Calculated properties

Task: estimate the PBE result for AlGaIn5N7 (R3m) (+1.2% biaxial strain in the (0001) plane).
Answer: energy relative to the unstrained structure 3.408 meV atom⁻¹ and mean in-plane normal stress in the tension-positive convention 3.104 GPa

Q: What does Stillinger-Weber (force field) give for Zn2SSe (P3m1) (+2% biaxial strain in the (0001) plane, other dimensions held)?
A: The energy relative to the unstrained structure is 9.415 meV atom⁻¹ and the mean in-plane normal stress in the tension-positive convention is 3.401 GPa.

Q: What does PET-OMat-S+D3(BJ) (machine-learned potential) give for SeTeW (P-6m2) (+3% biaxial strain in the (0001) plane)?
A: The energy relative to the unstrained structure is 22.92 meV atom⁻¹ and the mean in-plane normal stress in the tension-positive convention is 5.230 GPa.

Q: What does MACE-MPA-0 (machine-learned potential) give for W2MoO9 (Cmmm) (-0.8% biaxial strain in the (100) plane)?
A: The energy relative to the unstrained structure is 2.682 meV atom⁻¹ and the mean in-plane normal stress in the tension-positive convention is -3.482 GPa.

Task: estimate the optB88-vdW result for cubic SrHfO3 (Pm-3m) (+0.8% uniaxial strain along [110]).
Answer: energy relative to the unstrained structure 0.665 meV atom⁻¹ and uniaxial stress (+ tensile, − compressive) 1.918 GPa

Task: estimate the PBE result for As4Ru (P21/c) (+2% biaxial strain in the (100) plane).
Answer: energy relative to the unstrained structure 8.399 meV atom⁻¹ and mean in-plane normal stress in the tension-positive convention 3.443 GPa

Q: What does EAM (force field) give for CoFeNiPd (Pmmm) (+2.4% shear strain between [001] and [100])?
A: The energy relative to the unstrained structure is 1.850 meV atom⁻¹ and the stress in shear is 2.007 GPa.

Q: What does r²SCAN+D3(BJ)-ATM give for WSSe (Pm) (-3.6% biaxial strain in the (001) plane)?
A: The energy relative to the unstrained structure is 45.91 meV atom⁻¹ and the mean in-plane normal stress in the tension-positive convention is -11.09 GPa.

Q: What does rigid-ion Morse (force field) give for O6SnSr2Ti (P4/mmm) (+2.25% shear strain between [001] and [100])?
A: The energy relative to the unstrained structure is 2.097 meV atom⁻¹ and the stress in shear is 2.337 GPa.

Q: What does MACE-MPA-0 (machine-learned potential) give for 4H-silicon carbide (P63mc) (+1.6% uniaxial strain along [1-100])?
A: The energy relative to the unstrained structure is 3.472 meV atom⁻¹ and the uniaxial stress (+ tensile, − compressive) is 6.626 GPa.

Task: estimate the PBEsol result for ideal β-cristobalite silica (+1% biaxial strain in the (111) plane, other dimensions held).
Answer: energy relative to the unstrained structure 3.740 meV atom⁻¹ and mean in-plane normal stress in the tension-positive convention 3.394 GPa

Task: estimate the PW91 result for Ag3AuCu2Sn2 (Pm) (-1.5% biaxial strain in the (010) plane) (remark: doubtful).
Answer: energy relative to the unstrained structure 2.243 meV atom⁻¹